Calculated properties

Crystal & System & Theory & Remark & Result \\
\hline
2 added Cl at a regular Si-Si bond near the nitridated SiO$_2$/Si(001) interface & 1.2 angstroms inside the silicon from interface 1 & r2SCAN & one site in one model; a metastable level in HSE06; includes a wider rearrangement of the stack; the defect moves or rebonds away from this site; the same calculation in HSE06 missed its lab check & (+2/+1) charge transition level above the Si VBM 0.09 eV \\
near-interface Si vacancy in Si$_3$N$_4$/Si(001) & 1.2 Å from interface 1 into the Si, bonds to 2 N and 2 Si & r2SCAN & one site in one model; the defect moves or rebonds away from this site; includes a wider rearrangement of the stack; its rebonding leaves an atom further out short of a bond; the same calculation in HSE06 missed its lab check & (0/-1) charge transition level above the Si VBM 0.65 eV \\
V_O + 2H defect close to the HfSiO$_4$/Si(001) interface & d = 0.4 Å from interface 1 (upper Si(001)/a-HfSiO$_4$ interface) into amorphous HfSiO$_4$ & r2SCAN & one site in one model; one charge is only metastable; the passivant doesn't stay bonded at the defect; the same calculation in HSE06 missed its lab check & (+1/0) charge transition level above the Si VBM -0.23 eV \\